According to r2SCAN+rVV10, KTcH2F8 (P-1) has a computed energy gap of 0.71 eV.
According to r2SCAN, orthorhombic FeB₂ (Pmmn) (remark: metallic, and in good metals electrons carry most of the heat) has an electronic heat conductivity λ_e at 300 K by the Wiedemann–Franz–Lorenz law of 18 W m-1 K-1, a B/G ratio of 1.63, a speed of longitudinal sound waves of 9.46 km/s, a transverse speed of sound of 5.49 km/s, an average sound speed v_avg of 6.10 km/s, a Debye temperature θ_D of 923 K and a minimum lattice contribution to the thermal conductivity of 2.9 W m-1 K-1.
At the r2SCAN level, monoclinic GdO₂H (P2₁/m) shows an energy above the convex hull of 0.0 meV atom⁻¹, a cohesive energy E_c of 5.79 eV atom⁻¹ and a density ρ of 6.81 g cm⁻³.
At the r2SCAN+rVV10 level, monoclinic IrSbS₄ (C2/m) shows a B/G ratio of 1.42, a speed of longitudinal sound waves of 3.83 km/s, a transverse speed of sound of 2.31 km/s, an average sound speed v_avg of 2.55 km/s, a Debye temperature θ_D of 276 K and a minimum lattice contribution to the thermal conductivity of 0.62 W m-1 K-1.
According to r2SCAN+U, monoclinic WP₄O₁₂ (C2/c) has an average QTAIM atomic volume of W of 11.4 Å3, an average QTAIM atomic volume of P of 2.9 Å3 and an average QTAIM atomic volume of O of 16.1 Å3.
According to r2SCAN, orthorhombic AuSr₂Si₃ (Fmmm) has a mean imaginary part of the interband dielectric function from 800 to 2500 nm of 15.
According to r2SCAN, tetragonal Ir₉RuCo₂ (P4/mmm) has an average QTAIM atomic volume of Co of 9.3 Å3, an average QTAIM atomic volume of Ru of 12.2 Å3 and an average QTAIM atomic volume of Ir of 14.8 Å3.
At the r2SCAN level, CuMo6Se8 (R-3) shows a shortest Cu–Se distance of 2.30 angstrom and a shortest Mo–Se distance of 2.54 angstrom.